Simulation summary

| crystal | system | theory | remark | result |
|---|---|---|---|---|
| the reaction MoO(CH3)F3* → MoOF3* + CH3* on Mo(110) | - | rev-vdW-DF2 | this method puts whole depositions too far uphill | energy of reaction with all species adsorbed separately -0.71 eV |
| a-SiO2 slab with 4.1 surface OH per nm² | reaction OH* + OctPO3H2 → C8H18O3P* + H2O (OctPO3H2 = octylphosphonic acid), surface cell area 2.90 nm² | ωB97M-V//r²SCAN+rVV10 | not checked against measurements; one patch of a glass that a learned potential made; the slab has a lower form | energy change of reaction from isolated reactants to adsorbed products -1.50 eV; energy of the separated products relative to the separated reactants -1.23 eV; reaction energy for desorption of the gaseous product 0.27 eV |
| Cu(111) with its terrace covered by 4.6 F per nm² | etch step *CuF + *F → CuF2(g) (the Cu is an adatom, and takes F from the terrace), 0.88 nm² supercell | rev-vdW-DF2//r²SCAN+rVV10 | not checked against measurements; the open-shell product is less sure | overall reaction energy to the desorbed products 2.24 eV; desorption energy of the gaseous reaction product 2.72 eV |
| amorphous Al2O3 with 7.2 OH per nm² | reaction [C4H7O2]* + MoCl5 → Cl* + [C4H7O2]MoCl4* at a full inhibitor layer of butanoic acid (bound by nPrCOOH + OH* → C4H7O2* + H2O; 4.5 per nm²), 1.11 nm² cell | rev-vdW-DF2//r²SCAN+rVV10 | not checked against measurements; in the adsorbed product the ligand only bridges to the surface; one patch of a glass that a learned potential made; the slab has a lower form | energy change of reaction from isolated reactants to adsorbed products -0.51 eV |
| CH3O(a) → CH3(a) + O(a) on the Ru(10-15) facet | - | r²SCAN+rVV10//rev-vdW-DF2 | not checked against measurements | energy of reaction with all species adsorbed separately -1.04 eV |
| reaction Ni(tmeda)Cl* + Al(CH3)2Cl2* → Ni(tmeda)(CH3)Cl* + Al(CH3)Cl2* on Al/Ni-terminated NiAl(110) | tmeda: tetramethylethylenediamine | rev-vdW-DF2 | this method puts whole depositions too far uphill; a bond is so stretched that an adsorbate may be little more than its pieces | energy of reaction with all species adsorbed separately 0.41 eV |
| elementary step SiH3I* + * → SiH2I* + H* on tetragonal WSi2(112) with Si termination | - | rev-vdW-DF2 | not checked against measurements | energy of reaction with all species adsorbed separately -1.17 eV |
| Cu2O(100) with 5.6 bridging OH per nm² (a model of copper's native oxide) | reaction CoCp2 → C10H9Co* + H* (by C-H scission; CoCp2 = bis(cyclopentadienyl)cobalt), 1.43 nm² cell | optB88-vdW//r²SCAN+rVV10 | not checked against measurements | reaction energy before product desorption, relative to the separated reactants, with the surface annealed -0.76 eV |
| otherwise Cl-covered Si(001)-2×1 | reaction Cl* + H* → HCl(g) (recombinative desorption) at the two atoms of one dimer (Si-Cl and Ge-H), 2.36 nm² cell | r²SCAN+rVV10 | not checked against measurements | reaction energy with products at infinite separation 2.65 eV; ΔE_rxn (adsorbed products, before desorption) 2.01 eV; energy cost of desorbing the gaseous product from the surface 0.63 eV |
| the reaction CH2CHCHC* → CHCHCHC* + H* on Ir(211) | - | rev-vdW-DF2 | not checked against measurements | energy of reaction with all species adsorbed separately -0.31 eV |
| bare Rh(111) | reaction Br* + H* → HBr (ligand's removal by adsorbed hydrogen; following HBr → Br* + H*), 0.99 nm² cell | RPBE//r²SCAN+rVV10 | not checked against measurements; its electronic state is in doubt; r2SCAN+rVV10's magnetism here may be an artefact | reaction energy with products at infinite separation 1.46 eV |
| HCl* + * → Cl* + H* on Co(0001), with * a surface site | - | optB88-vdW//rev-vdW-DF2 | not checked against measurements | energy of reaction with all species adsorbed separately -1.77 eV |